Computed values

r²SCAN+rVV10 run on WTiO4 in P21, neutral Ti vacancy, 24-atom cell, from the pure elements finished: E_form = 4.63 eV
DFT (r2SCAN) run on AgCuBiO4 in Imma, neutral Bi-on-Cu antisite, 28-atom cell finished: average nearest-neighbor outward relaxation at the defect site = 0.342 Å, maximum change in position of a host atom = 0.379 Å
r²SCAN+D3(BJ) run on HfTe in P4/nmm, nanosheet, 1 layer thick finished: energy of cleavage = 0.59 J m⁻²
DFT (LDA) run on Ta2WMo2Si3 in C2/c, substitutional Hf on the Ta site, 1 out of 8 finished: electronic density of states near the Fermi level (within about 0.4 eV) = 0.515 states/eV per atom
PET-OMat-S (machine-learned potential) run on NdFe4Al8 in I4/mmm, neutral Al monovacancy (14-fold site), 26-site supercell, all Δμ = 0 relative to the elemental phases finished: E_form = 2.11 eV
hybrid DFT (HSE06) run on ordered AlAs0.75Sb0.25 in Cm finished: computed largest energy gap near the Fermi level = 1.820 eV, computed E_LUMO − E_HOMO = 1.820 eV
DFT (r2SCAN) run on (100) In2TeS4 surface in I4/m, 7.3 Å thick finished: ⟨dNN⟩ = 2.441 Å, distance between the top and bottom atomic planes of the slab = 6.569 Å, minimum atomic pair distance r_min = 2.409 Å
DFT-PBEsol run on Mn3Fe4 in C2/m finished: minimum atomic pair distance r_min = 2.386 Å